Calculated properties

amorphous Al2O3 surface bearing 7.2 OH groups per nm², reaction O-H* + BuCCH → O-(BuCCH·H)* (BuCCH = 1-hexyne), 1.11 nm² cell by rev-vdW-DF2//r2SCAN+rVV10 (remark: not checked against measurements; includes a surface proton's move; one patch of a glass that a learned potential made; other bonds change too; the slab has a lower form) → ΔEr for forming the adsorbed products from the non-interacting reactants -0.73 eV